DFT results

formula & system & method & remark & result \\
\hline
shorted KNbO$_{3}$-based FeCAP (P4mm phase, (001) orientation) with Pd(001) electrodes & 16 cation planes thick, ending in NbO2 below and KO above, fcc Pd strained to fit the film, abrupt single-domain model, polarized toward the top interface, at the interface that the polarization points toward & r2SCAN+rVV10 & not checked against measurements & interfacial separation (outermost film cations to first electrode plane) 2.57 angstrom; buckling of the first electrode layer 0.38 angstrom; areal charge density σ of the nearer electrode half from Bader analysis 0.25 e/nm²; ⟨q$_{Bader}$⟩ of the film's outermost O atoms -1.12 e; greatest out-of-plane protrusion of the film's O atoms past its interfacial cation layer 0.07 angstrom \\
shorted BaTiO$_{3}$-based FeCAP (P4mm phase, (001) orientation) with Pd(001) electrodes & 17 cation planes thick, ending in TiO2, fcc Pd strained to fit the film, abrupt single-domain model, at the interface that the polarization points away from & r2SCAN+rVV10 & not checked against measurements & interfacial separation (outermost film cations to first electrode plane) 2.20 angstrom; buckling of the first electrode layer 0.00 angstrom; areal charge density σ of the nearer electrode half from Bader analysis 0.68 e/nm²; ⟨q$_{Bader}$⟩ of the film's outermost O atoms -1.18 e; greatest out-of-plane protrusion of the film's O atoms past its interfacial cation layer 0.07 angstrom \\
Al(110)/wz-AlN(0001)/Al(110) heterostructure under short-circuit conditions & 8 cation planes thick, fcc Al strained to fit the film, abrupt single-domain model, at the interface that the polarization points toward & r2SCAN+rVV10 & not checked against measurements & interfacial separation (outermost film cations to first electrode plane) 2.50 angstrom; buckling of the first electrode layer 0.12 angstrom; areal charge density σ of the nearer electrode half from Bader analysis -3.56 e/nm²; ⟨q$_{Bader}$⟩ of the film's outermost N atoms -2.41 e; greatest out-of-plane protrusion of the film's N atoms past its interfacial cation layer -0.59 angstrom \\
a shorted capacitor of polar (Pca21) Hf0.5Zr0.5O2 (001) between Ti-ended TiN(111) electrodes & 8 cation planes thick, ordered alloy, rock-salt TiN strained to fit the film, abrupt single-domain model, polarization counted from cubic fluorite, with 1 O removed for each outermost cation at its top interface, polarized toward the top interface, at the interface that the polarization points toward & r2SCAN+rVV10 & not checked against measurements; the film reconstructed here & interfacial separation (outermost film cations to first electrode plane) 2.54 angstrom; buckling of the first electrode layer 0.09 angstrom; areal charge density σ of the nearer electrode half from Bader analysis 0.56 e/nm² \\
shorted ferroelectric capacitor with P4mm BaTiO$_{3}$(001) meeting the terminal Ru plane of RuAl(001) at both interfaces & 17 cation planes thick, ending in TiO2, CsCl-type RuAl strained to fit the film, abrupt single-domain model, at the interface that the polarization points away from & r2SCAN+rVV10 & not checked against measurements; the electrode is strained by up to 5.9% & interfacial separation (outermost film cations to first electrode plane) 2.10 angstrom; buckling of the first electrode layer 0.00 angstrom; areal charge density σ of the nearer electrode half from Bader analysis 1.38 e/nm²; ⟨q$_{Bader}$⟩ of the film's outermost O atoms -1.18 e; greatest out-of-plane protrusion of the film's O atoms past its interfacial cation layer 0.05 angstrom \\
shorted PbTiO$_{3}$-based FeCAP (P4mm phase, (001) orientation) with Pd(001) electrodes & 17 cation planes thick, ending in TiO2, fcc Pd strained to fit the film, abrupt single-domain model, at the interface that the polarization points toward & r2SCAN+rVV10 & not checked against measurements & interfacial separation (outermost film cations to first electrode plane) 2.00 angstrom; buckling of the first electrode layer 0.00 angstrom; areal charge density σ of the nearer electrode half from Bader analysis -1.17 e/nm²; ⟨q$_{Bader}$⟩ of the film's outermost O atoms -1.20 e; greatest out-of-plane protrusion of the film's O atoms past its interfacial cation layer -0.29 angstrom \\
a shorted capacitor of polar (Pca21) ZrO2 (111) between V-ended VN(111) electrodes & 6 cation planes thick, rock-salt VN strained to fit the film, abrupt single-domain model, polarization counted from cubic fluorite, at the interface that the polarization points toward & r2SCAN+rVV10 & not checked against measurements; the electrode is strained by up to 6.5%; an electrode reconstructed; the film became distorted at an interface & interfacial separation (outermost film cations to first electrode plane) 2.57 angstrom; buckling of the first electrode layer 0.27 angstrom; areal charge density σ of the nearer electrode half from Bader analysis 2.51 e/nm²; ⟨q$_{Bader}$⟩ of the film's outermost O atoms -1.38 e; greatest out-of-plane protrusion of the film's O atoms past its interfacial cation layer 1.19 angstrom \\
shorted KNbO$_{3}$-based FeCAP (P4mm phase, (001) orientation) with Al(001) electrodes & 16 cation planes thick, ending in NbO2 below and KO above, fcc Al strained to fit the film, abrupt single-domain model, polarized away from the top interface, at the interface that the polarization points toward & r2SCAN+rVV10 & not checked against measurements; an electrode reconstructed & interfacial separation (outermost film cations to first electrode plane) 2.05 angstrom; buckling of the first electrode layer 0.00 angstrom; areal charge density σ of the nearer electrode half from Bader analysis 5.62 e/nm²; ⟨q$_{Bader}$⟩ of the film's outermost O atoms -1.41 e; greatest out-of-plane protrusion of the film's O atoms past its interfacial cation layer 0.06 angstrom \\
short-circuited metal-ferroelectric-metal capacitor of P4mm PbTiO$_{3}$(001) with SrO-terminated SrRuO$_{3}$(001) as the metal & 17 cation planes thick, ending in TiO2, cubic perovskite SrRuO3 strained to fit the film, abrupt single-domain model, with Sn in place of all the outermost cations at its top interface, polarized away from the top interface, at the interface that the polarization points toward & r2SCAN+rVV10 & not checked against measurements & interfacial separation (outermost film cations to first electrode plane) 1.93 angstrom; buckling of the first electrode layer 0.24 angstrom; areal charge density σ of the nearer electrode half from Bader analysis 0.11 e/nm²; ⟨q$_{Bader}$⟩ of the film's outermost O atoms -1.29 e; greatest out-of-plane protrusion of the film's O atoms past its interfacial cation layer -0.16 angstrom \\
wurtzite AlN(0001) capacitor with Re(0001) electrodes under short-circuit boundary conditions & 8 cation planes thick, hcp Re strained to fit the film, abrupt single-domain model, at the interface that the polarization points toward & r2SCAN+rVV10 & not checked against measurements & interfacial separation (outermost film cations to first electrode plane) 2.55 angstrom; buckling of the first electrode layer 0.02 angstrom; areal charge density σ of the nearer electrode half from Bader analysis -5.57 e/nm²; ⟨q$_{Bader}$⟩ of the film's outermost N atoms -2.38 e; greatest out-of-plane protrusion of the film's N atoms past its interfacial cation layer -0.63 angstrom \\
Mo(110)/wz-AlN(0001)/Mo(110) heterostructure under short-circuit conditions & 8 cation planes thick, bcc Mo strained to fit the film, abrupt single-domain model, at the interface that the polarization points away from & r2SCAN+rVV10 & not checked against measurements & interfacial separation (outermost film cations to first electrode plane) 2.62 angstrom; buckling of the first electrode layer 0.03 angstrom; areal charge density σ of the nearer electrode half from Bader analysis 4.24 e/nm²; ⟨q$_{Bader}$⟩ of the film's outermost N atoms -2.17 e; greatest out-of-plane protrusion of the film's N atoms past its interfacial cation layer 0.73 angstrom \\
a shorted capacitor of polar (Pca21) Hf0.5Zr0.5O2 (001) between Mo(110) electrodes & 8 cation planes thick, ordered alloy, bcc Mo strained to fit the film, abrupt single-domain model, polarization counted from cubic fluorite, with Ti in place of all the outermost cations at its top interface, polarized toward the top interface, at the interface that the polarization points away from & r2SCAN+rVV10 & not checked against measurements & interfacial separation (outermost film cations to first electrode plane) 2.80 angstrom; buckling of the first electrode layer 0.27 angstrom; areal charge density σ of the nearer electrode half from Bader analysis 3.15 e/nm²; ⟨q$_{Bader}$⟩ of the film's outermost O atoms -1.24 e; greatest out-of-plane protrusion of the film's O atoms past its interfacial cation layer 1.49 angstrom \\
short-circuited Pt(111)/Hf$_{0.5}$Zr$_{0.5}$O$_{2}$(111)/Pt(111) capacitor with the film in the ferroelectric Pca2_1 phase & 4 cation planes thick, ordered alloy, fcc Pt strained to fit the film, abrupt single-domain model, polarization counted from cubic fluorite, at the interface that the polarization points away from & r2SCAN+rVV10 & not checked against measurements; an electrode reconstructed & interfacial separation (outermost film cations to first electrode plane) 3.01 angstrom; buckling of the first electrode layer 0.18 angstrom; areal charge density σ of the nearer electrode half from Bader analysis 0.45 e/nm²; ⟨q$_{Bader}$⟩ of the film's outermost O atoms -1.21 e; greatest out-of-plane protrusion of the film's O atoms past its interfacial cation layer 1.09 angstrom \\
IrO$_{2}$/o-HfO$_{2}$/IrO$_{2}$ stack in short circuit ((001)-oriented Pca2_1 film, O-terminated (100) electrodes) & 8 cation planes thick, rutile IrO2 strained to fit the film, abrupt single-domain model, polarization counted from cubic fluorite, at the interface that the polarization points toward & r2SCAN+rVV10 & not checked against measurements; the electrode is strained by up to 5.1%; the film became distorted at an interface; the film reconstructed here & interfacial separation (outermost film cations to first electrode plane) 1.53 angstrom; buckling of the first electrode layer 0.55 angstrom; areal charge density σ of the nearer electrode half from Bader analysis -2.19 e/nm²; ⟨q$_{Bader}$⟩ of the film's outermost O atoms -1.13 e; greatest out-of-plane protrusion of the film's O atoms past its interfacial cation layer 1.28 angstrom \\
Ag/o-Hf$_{0.5}$Zr$_{0.5}$O$_{2}$/Ag stack in short circuit ((001)-oriented Pca2_1 film, (111)-oriented metal) & 8 cation planes thick, ordered alloy, fcc Ag strained to fit the film, abrupt single-domain model, polarization counted from cubic fluorite, at the interface that the polarization points away from & r2SCAN+rVV10 & not checked against measurements & interfacial separation (outermost film cations to first electrode plane) 3.24 angstrom; buckling of the first electrode layer 0.20 angstrom; areal charge density σ of the nearer electrode half from Bader analysis 2.35 e/nm²; ⟨q$_{Bader}$⟩ of the film's outermost O atoms -1.22 e; greatest out-of-plane protrusion of the film's O atoms past its interfacial cation layer 1.78 angstrom \\
wurtzite ZnO(0001) film sandwiched between Nb-terminated NbN(111) electrodes under short-circuit conditions & 8 cation planes thick, rock-salt NbN strained to fit the film, single domain, at the interface that the polarization points away from & r2SCAN+rVV10 & not checked against measurements; an interface reacted & interfacial separation (outermost film cations to first electrode plane) 2.76 angstrom; buckling of the first electrode layer 0.00 angstrom; areal charge density σ of the nearer electrode half from Bader analysis 4.72 e/nm²; ⟨q$_{Bader}$⟩ of the film's outermost O atoms -1.30 e; greatest out-of-plane protrusion of the film's O atoms past its interfacial cation layer 0.66 angstrom \\
Mo/o-ZrO$_{2}$/Mo stack in short circuit ((001)-oriented Pca2_1 film, (110)-oriented metal) & 6 cation planes thick, bcc Mo strained to fit the film, abrupt single-domain model, polarization counted from cubic fluorite, at the interface that the polarization points toward & r2SCAN+rVV10 & not checked against measurements; the film reconstructed here & interfacial separation (outermost film cations to first electrode plane) 2.57 angstrom; buckling of the first electrode layer 0.32 angstrom; areal charge density σ of the nearer electrode half from Bader analysis 0.43 e/nm²; ⟨q$_{Bader}$⟩ of the film's outermost O atoms -1.26 e; greatest out-of-plane protrusion of the film's O atoms past its interfacial cation layer 1.13 angstrom \\
Ru/o-Hf$_{0.5}$Zr$_{0.5}$O$_{2}$/Ru stack in short circuit ((111)-oriented Pca2_1 film, (0001)-oriented metal) & 6 cation planes thick, ordered alloy, hcp Ru strained to fit the film, abrupt single-domain model, polarization counted from cubic fluorite, with 1/2 O added for each outermost cation at its top interface, polarized away from the top interface, at the interface that the polarization points away from & r2SCAN+rVV10 & not checked against measurements & interfacial separation (outermost film cations to first electrode plane) 3.19 angstrom; buckling of the first electrode layer 0.25 angstrom; areal charge density σ of the nearer electrode half from Bader analysis 5.01 e/nm²; ⟨q$_{Bader}$⟩ of the film's outermost O atoms -1.17 e; greatest out-of-plane protrusion of the film's O atoms past its interfacial cation layer 2.08 angstrom \\
(0001)-oriented wurtzite-type Al$_{0.75}$Sc$_{0.25}$N between B-terminated TiB$_{2}$(0001) electrodes at zero bias & 8 cation planes thick, ordered alloy with zigzag chains of the rarer cation, AlB2-type TiB2 strained to fit the film, abrupt single-domain model, at the interface that the polarization points away from & r2SCAN+rVV10 & not checked against measurements; the electrode is strained by up to 6.8% & interfacial separation (outermost film cations to first electrode plane) 2.32 angstrom; buckling of the first electrode layer 0.52 angstrom; areal charge density σ of the nearer electrode half from Bader analysis 5.27 e/nm²; ⟨q$_{Bader}$⟩ of the film's outermost N atoms -2.21 e; greatest out-of-plane protrusion of the film's N atoms past its interfacial cation layer 0.54 angstrom \\
wurtzite AlN(0001) film sandwiched between N-terminated NbN(111) electrodes under short-circuit conditions & 8 cation planes thick, rock-salt NbN strained to fit the film, abrupt single-domain model, at the interface that the polarization points toward & r2SCAN+rVV10 & not checked against measurements; an electrode reconstructed & interfacial separation (outermost film cations to first electrode plane) 1.90 angstrom; buckling of the first electrode layer 0.00 angstrom; areal charge density σ of the nearer electrode half from Bader analysis -6.47 e/nm²; ⟨q$_{Bader}$⟩ of the film's outermost N atoms -2.39 e; greatest out-of-plane protrusion of the film's N atoms past its interfacial cation layer -0.56 angstrom \\
a shorted capacitor of wurtzite Al0.67Sc0.33N (0001) between Al(111) electrodes & 8 cation planes thick, ordered alloy with zigzag chains of the rarer cation, fcc Al strained to fit the film, abrupt single-domain model, with 1 N added for each outermost cation at its top interface, polarized away from the top interface, at the interface that the polarization points away from & r2SCAN+rVV10 & not checked against measurements; an electrode reconstructed & interfacial separation (outermost film cations to first electrode plane) 2.98 angstrom; buckling of the first electrode layer 2.48 angstrom; areal charge density σ of the nearer electrode half from Bader analysis 30.78 e/nm²; ⟨q$_{Bader}$⟩ of the film's outermost N atoms -2.32 e; greatest out-of-plane protrusion of the film's N atoms past its interfacial cation layer 2.97 angstrom \\
shorted PbTiO$_{3}$-based FeCAP (P4mm phase, (001) orientation) with Pt(001) electrodes & 25 cation planes thick, ending in PbO, fcc Pt strained to fit the film, abrupt single-domain model, at the interface that the polarization points away from & r2SCAN+rVV10 & not checked against measurements & interfacial separation (outermost film cations to first electrode plane) 2.60 angstrom; buckling of the first electrode layer 0.29 angstrom; areal charge density σ of the nearer electrode half from Bader analysis 0.89 e/nm²; ⟨q$_{Bader}$⟩ of the film's outermost O atoms -1.06 e; greatest out-of-plane protrusion of the film's O atoms past its interfacial cation layer 0.47 angstrom \\
shorted KNbO$_{3}$-based FeCAP (P4mm phase, (001) orientation) with Rh(001) electrodes & 17 cation planes thick, ending in NbO2, fcc Rh strained to fit the film, abrupt single-domain model, at the interface that the polarization points toward & r2SCAN+rVV10 & not checked against measurements & interfacial separation (outermost film cations to first electrode plane) 1.96 angstrom; buckling of the first electrode layer 0.00 angstrom; areal charge density σ of the nearer electrode half from Bader analysis -0.14 e/nm²; ⟨q$_{Bader}$⟩ of the film's outermost O atoms -1.14 e; greatest out-of-plane protrusion of the film's O atoms past its interfacial cation layer -0.11 angstrom \\
Pt(111)/wz-Al$_{0.67}$Sc$_{0.33}$N(0001)/Pt(111) heterostructure under short-circuit conditions & 8 cation planes thick, ordered alloy with zigzag chains of the rarer cation, fcc Pt strained to fit the film, abrupt single-domain model, with 1/3 H added for each outermost cation at its top interface, polarized toward the top interface, at the interface that the polarization points toward & r2SCAN+rVV10 & not checked against measurements & interfacial separation (outermost film cations to first electrode plane) 2.48 angstrom; buckling of the first electrode layer 0.10 angstrom; areal charge density σ of the nearer electrode half from Bader analysis -4.87 e/nm²; ⟨q$_{Bader}$⟩ of the film's outermost H atoms -0.08 e; ⟨q$_{Bader}$⟩ of the film's outermost N atoms -2.19 e; greatest out-of-plane protrusion of the film's H atoms past its interfacial cation layer 1.79 angstrom \\
a shorted capacitor of tetragonal (P4mm) PbTiO3 (001) between TiN(001) electrodes & 16 cation planes thick, ending in TiO2 below and PbO above, rock-salt TiN strained to fit the film, abrupt single-domain model, polarized away from the top interface, at the interface that the polarization points toward & r2SCAN+rVV10 & not checked against measurements; the electrode is strained by up to 8.1% & interfacial separation (outermost film cations to first electrode plane) 2.06 angstrom; buckling of the first electrode layer 0.27 angstrom; areal charge density σ of the nearer electrode half from Bader analysis 2.43 e/nm²; ⟨q$_{Bader}$⟩ of the film's outermost O atoms -1.30 e; greatest out-of-plane protrusion of the film's O atoms past its interfacial cation layer -0.08 angstrom \\
polar Pca2_1 Hf$_{0.5}$Zr$_{0.5}$O$_{2}$(001) slab between two RuAl(110) electrodes held at the same potential & 6 cation planes thick, ordered alloy, CsCl-type RuAl strained to fit the film, abrupt single-domain model, polarization counted from cubic fluorite, at the interface that the polarization points away from & r2SCAN+rVV10 & not checked against measurements & interfacial separation (outermost film cations to first electrode plane) 2.72 angstrom; buckling of the first electrode layer 0.29 angstrom; areal charge density σ of the nearer electrode half from Bader analysis 3.93 e/nm²; ⟨q$_{Bader}$⟩ of the film's outermost O atoms -1.39 e; greatest out-of-plane protrusion of the film's O atoms past its interfacial cation layer 1.58 angstrom \\
wurtzite AlN(0001) film sandwiched between Co-terminated CoSi$_{2}$(001) electrodes under short-circuit conditions & 8 cation planes thick, fluorite-type CoSi2 strained to fit the film, abrupt single-domain model, at the interface that the polarization points away from & r2SCAN+rVV10 & not checked against measurements; an electrode reconstructed & interfacial separation (outermost film cations to first electrode plane) 2.15 angstrom; buckling of the first electrode layer 0.10 angstrom; areal charge density σ of the nearer electrode half from Bader analysis 2.82 e/nm²; ⟨q$_{Bader}$⟩ of the film's outermost N atoms -2.12 e; greatest out-of-plane protrusion of the film's N atoms past its interfacial cation layer 0.60 angstrom \\
a shorted capacitor of wurtzite Al0.67Sc0.33N (0001) between Ti(0001) electrodes & 8 cation planes thick, ordered alloy with zigzag chains of the rarer cation, hcp Ti strained to fit the film, single domain, at the interface that the polarization points toward & r2SCAN+rVV10 & not checked against measurements; an electrode reconstructed; an interface reacted & interfacial separation (outermost film cations to first electrode plane) 2.33 angstrom; buckling of the first electrode layer 2.01 angstrom; areal charge density σ of the nearer electrode half from Bader analysis 16.72 e/nm²; ⟨q$_{Bader}$⟩ of the film's outermost N atoms -1.94 e; greatest out-of-plane protrusion of the film's N atoms past its interfacial cation layer 3.03 angstrom \\
a shorted capacitor of polar (Pca21) ZrO2 (001) between NiAl(110) electrodes & 8 cation planes thick, CsCl-type NiAl strained to fit the film, abrupt single-domain model, polarization counted from cubic fluorite, at the interface that the polarization points toward & r2SCAN+rVV10 & not checked against measurements; the electrode is strained by up to 7.8%; an electrode reconstructed; the film reconstructed here & interfacial separation (outermost film cations to first electrode plane) 2.65 angstrom; buckling of the first electrode layer 1.79 angstrom; areal charge density σ of the nearer electrode half from Bader analysis -0.99 e/nm²; ⟨q$_{Bader}$⟩ of the film's outermost O atoms -1.47 e; greatest out-of-plane protrusion of the film's O atoms past its interfacial cation layer 1.61 angstrom \\
a shorted capacitor of tetragonal (P4mm) KNbO3 (001) between Ni-ended NiAl(001) electrodes & 17 cation planes thick, ending in KO, CsCl-type NiAl strained to fit the film, abrupt single-domain model, at the interface that the polarization points toward & r2SCAN+rVV10 & not checked against measurements & interfacial separation (outermost film cations to first electrode plane) 2.34 angstrom; buckling of the first electrode layer 0.34 angstrom; areal charge density σ of the nearer electrode half from Bader analysis 0.97 e/nm²; ⟨q$_{Bader}$⟩ of the film's outermost O atoms -1.17 e; greatest out-of-plane protrusion of the film's O atoms past its interfacial cation layer 0.20 angstrom \\
a shorted capacitor of wurtzite Al0.67Sc0.33N (0001) between Ti-ended TiN(111) electrodes & 16 cation planes thick, ordered alloy with zigzag chains of the rarer cation, rock-salt TiN strained to fit the film, abrupt single-domain model, at the interface that the polarization points toward & r2SCAN+rVV10 & not checked against measurements; the electrode is strained by up to 5.6% & interfacial separation (outermost film cations to first electrode plane) 2.60 angstrom; buckling of the first electrode layer 0.22 angstrom; areal charge density σ of the nearer electrode half from Bader analysis 0.01 e/nm²; ⟨q$_{Bader}$⟩ of the film's outermost N atoms -2.23 e; greatest out-of-plane protrusion of the film's N atoms past its interfacial cation layer -0.50 angstrom \\
short-circuited metal-ferroelectric-metal capacitor of P4mm PbTiO$_{3}$(001) with VO$_{2}$-terminated SrVO$_{3}$(001) as the metal & 17 cation planes thick, ending in PbO, cubic perovskite SrVO3 strained to fit the film, abrupt single-domain model, at the interface that the polarization points toward & r2SCAN+rVV10 & not checked against measurements & interfacial separation (outermost film cations to first electrode plane) 1.78 angstrom; buckling of the first electrode layer 0.07 angstrom; areal charge density σ of the nearer electrode half from Bader analysis -1.93 e/nm²; ⟨q$_{Bader}$⟩ of the film's outermost O atoms -1.24 e; greatest out-of-plane protrusion of the film's O atoms past its interfacial cation layer -0.24 angstrom \\